Simulation summary

PBEsol gives tetragonal scandium gallium aluminum nitride (ScGaAlN3) (I4mm) ((001) in-plane biaxial strain of -2%) a hole mass (harmonic mean over directions) of 0.277 m_e, an energy relative to the unstrained cell of 9.758 meV/atom and a mean in-plane stress, positive in tension of -8.159 GPa. PBEsol predicts that monoclinic ordered Sn0.75Ge0.25 (C2/m) (-1.5% [100] uniaxial strain) has a volume of 24.7 Å³/atom. LDA (VWN) predicts that Co3Pt2Si10 (I4/mmm) has a density of states within about 0.4 eV of the Fermi level of 0.234 states/eV per atom. LAK predicts that rhombohedral hafnium tungsten titanium carbide (Hf2WTi2C5) (R3m) (+2.25% [1-100] uniaxial strain) has a density of states within about 0.2 eV of the Fermi level of 0.200 states/eV per atom, an energy relative to the unstrained cell of 8.394 meV/atom and a uniaxial stress, positive in tension of 10.60 GPa. PBE predicts that Re3Co3Pt2 (Amm2) has a magnetic moment of 0.56 μB/atom. PBEsol gives tetragonal Sn2GeSiO8 (I-4) (+1.5% (100) biaxial strain, out-of-plane dimension fixed) an electron effective mass of 0.19 m_e. non-SCC DFTB (tight binding) predicts that hexagonal silicon(IV) oxide (SiO2) (P6_322) ((10-10) in-plane biaxial strain of +1.2%) has an energy relative to the unstrained cell of 2.506 meV/atom and a mean in-plane stress, positive in tension of 2.253 GPa. PBE+D3(BJ) gives ZrSnS3Se (P3m1) a density of 4.645 g/cm³, a mean distance to the nearest neighbour of 2.596 Å, a lattice constant a of 3.689 Å, a lattice constant c of 11.68 Å and a mean distance from the Sn site to its 6 nearest neighbours of 2.639 Å. r2SCAN predicts that trigonal TiSiC2 (P3m1) (+2% (0001) biaxial strain, out-of-plane dimension fixed) has a calculated smallest direct gap of 1.466 eV. r²SCAN+rVV10 gives rhombohedral Sb3AsSe3 (R3m) a volume of 31.3 Å³/atom. PBE predicts that Fe3CoB4 (Pm) (-3% uniaxial strain along [010]) has a lattice constant a of 3.997 Å, a lattice constant b of 2.881 Å, a lattice constant c of 5.452 Å, a density of 7.133 g/cm³, a mean distance to the nearest neighbour of 1.944 Å and a shortest distance from Co to its first shell of neighbours of 2.083 Å. PBE+U predicts that monoclinic sodium thallium nickel oxide (NaTlNiO2) (P2_1/c) has a lattice constant a of 8.457 Å, a lattice constant b of 5.942 Å, a lattice constant c of 6.135 Å and a β of the conventional cell of 103.3 °.